Computed values

CuCrSnSe4 [Imma]; HSE06; calculated direct band gap: 0.55 eV; calculated Eg (with SOC): 0.50 eV; vs lab value: CuCrSnSe4 (cubic, Fd-3m): band gap = 0.5 eV
CrHfO5 [C2/m]; r2SCAN+rVV10; theoretical density: 5.89 g cm⁻³; formation energy ΔEcp relative to the most competing phases: 33 meV/atom; atomisation energy per atom: 6.12 eV atom⁻¹
LiCuTe [No. 129]; r2SCAN+rVV10; formation energy from the elements: -0.6 eV atom⁻¹
Mn2Be(312) surface [No. 140]; r2SCAN; work function Φ: 4.3 eV
Co2CuGe3 [P21/c]; r2SCAN; formation energy from the elements: 0.0 eV atom⁻¹
HfCoPdSn [F-43m]; r2SCAN+rVV10; theoretical density: 11.68 g cm⁻³; formation energy ΔEcp relative to the most competing phases: 114 meV/atom; atomisation energy per atom: 5.38 eV atom⁻¹; electronic DOS g(EF): 0.37 per eV per atom
CuVO2 [R-3m]; r2SCAN; mean Li half-cell voltage on discharge to 0.05 V: 0.90 V; specific capacity Q for Li at potentials ≥ 0.05 V: 823 mAh/g; relative volume change upon reaction with lithium down to 0.05 V: 86 %
SrMn3O4 [No. 8]; r2SCAN+U; V/N: 14 Å3/atom
Pd3InAs3 [No. 36]; r2SCAN+rVV10; V/N: 18 Å3/atom
V2Cr4Ga3N3 [I4mm]; r2SCAN; maximum atomic magnetic moment μ_max: 3.36 μ_B; magnetic polarization J: 0.00 T; abs(P(EF)): 0.00 %
CaCu2ZnO4 [No. 131]; a test of r2SCAN's magnetic order (no splitting calculated) (remark: not an altermagnet); HSE06 mean altermagnetic band splitting: 0.000 eV
LiBH4 [Pnma]; r2SCAN; reaction energy for H2 evolution: 0.65 eV per molecule; relative mass loss Δm/m0 for the first H2 release step: 10.03 %
Mn2HgCd [No. 139]; r2SCAN; bulk elastic modulus: 77 GPa
rhombohedral LaCrO3(10-14) surface; r2SCAN+U; ionisation energy: 5.2 eV
RhOSe [P-3]; r2SCAN+rVV10; calculated energy gap: 0.0 eV
alpha-AgF2 [Pbca]; r2SCAN; theoretical density: 5.80 g cm⁻³; formation energy ΔEcp relative to the most competing phases: -67 meV/atom; atomisation energy per atom: 2.85 eV atom⁻¹; vs lab value: density = 5.942 g/cm³ (orthorhombic)